shorted PbTiO3-based FeCAP (P4mm phase, (001) orientation) with Cu(001) electrodes, thickness 16 cation planes, TiO2 at the lower interface and PbO at the upper, fcc Cu at the film's in-plane lattice constant, abrupt interfaces, one domain, P↑ pointing at the top interface, planes counted from the bottom, the interface P points away from | r2SCAN+rVV10 (remark: not checked against measurements; the electrode is strained by up to 8.7%) | out-of-plane polar shift between the cation and anion sublattices at cation layer 13: 0.31 angstrom | out-of-plane polar shift between the cation and anion sublattices at cation layer 14: 0.41 angstrom | out-of-plane polar shift between the cation and anion sublattices at cation layer 15: 0.31 angstrom | out-of-plane polar shift between the cation and anion sublattices at cation layer 16: 0.39 angstrom